When the (100) surface plane of magnesium cadmium zinc oxide (MgCdZn2O4) (I-4m2, tetragonal) (6.6 Å film) is calculated with r2SCAN+D3(BJ), the valence band maximum below the vacuum level is 4.65 eV.

We ran PBEsol on the (010) surface plane of ordered Mg0.5Cd0.5Te (Cm, monoclinic) (11.4 Å film) and found that its valence band maximum below the vacuum level is 5.55 eV.

When the (100) surface plane of Sb6S2Te7 (C2/m, monoclinic) (8.3 Å film) is calculated with HSE12, the valence band maximum below the vacuum level is 5.21 eV.

When the (001) surface of BaAgI3 (C2/m) (20.3 Å film) is calculated with r²SCAN, the valence band maximum below the vacuum level is 5.51 eV.

When the (11-20) surface of LiBaBi (P63/mmc) (12.4 Å film) is calculated with vdW-DF-cx, the valence band maximum below the vacuum level is 2.77 eV.

We ran HSE06 on the (11-20) surface of LaOH (R-3m) (10.0 Å film) and found that its valence band maximum below the vacuum level is 4.57 eV.

When the (100) surface plane of ordered PbSe0.5Te0.5 (I41/amd, tetragonal) (15.7 Å film) is calculated with BLYP, the valence band maximum below the vacuum level is 4.19 eV.

We ran HSE12s on the (010) surface plane of Ga2SSe2 (Cm, monoclinic) (11.3 Å film) and found that its valence band maximum below the vacuum level is 6.69 eV.